DFT results

Task: estimate the MACE-MPA-0 (machine-learned potential) result for tetragonal Ba2AuO4 [I4/mmm].
Answer: lowest Γ-point phonon frequency excluding acoustic modes (imaginary reported as negative) 72.15 1/cm

Task: estimate the r²SCAN+rVV10 result for a nickel substitutional on palladium (Ni_Pd) in orthorhombic NbPdSi [Pnma] (site fraction 1/8).
Answer: ΔE_sub 0.05 eV

Q: What does r2SCAN give for D022 TiAl3?
A: The cell parameter a is 3.825 Å and the unit-cell parameter c is 8.557 Å.
Experimentally, it has a = 3.85, c = 8.59 Å (D0_22).

Q: What does PBEsol give for tetragonal In4GaAs4Sb [I-4m2]?
A: The volume per atom is 28.3 Å³/atom.

Q: What does r²SCAN+SOC give for a mercury substitutional on gallium (Hg_Ga) in tetragonal Hf2GaAs3 [P-4m2] (site fraction 1/8) (remark: doubtful: it includes the strain energy of another functional's geometry)?
A: The ΔE_sub is 0.97 eV.

Task: estimate the r2SCAN result for a slab cut parallel to the (100) plane of TiWCu (~8 Å thick, indexed on the ordered crystal's axes, outermost Cu replaced by Ni).
Answer: N(E) within ~0.2 eV of EF 0.796 states/eV per atom

Task: estimate the HSE06 result for a neutral Se-on-S antisite in Rb4SSe [R-3m] (24-atom cell).
Answer: computed maximum bandgap in the neighbourhood of the Fermi energy 2.744 eV and computed gap between the highest occupied and lowest unoccupied levels 2.744 eV

Q: What does PBEsol give for a neutral indium monovacancy (V_In) (next to 1 In and 3 S) in a sheet of In2TeS (cell size N_atoms = 36) (remark: doubtful)?
A: The work function φ is 5.66 eV.

Q: What does SevenNet-0+D3(BJ) (machine-learned potential) give for orthorhombic BaYNO [Pca21]?
A: The formation energy is -2.10 eV per atom.

Task: estimate the SevenNet-0 (machine-learned potential) result for rhombohedral Sc3InSi4O14 [R-3m].
Answer: Debye temperature (elastic) 815.4 K

Q: What does r²SCAN+D3(BJ)-ATM give for trigonal Ta4V5WC5 [P3m1]?
A: The formation energy is -0.56 eV per atom.

Task: estimate the PBEsol result for CoPd2Ni [R3m].
Answer: net spin moment 0.80 μB/atom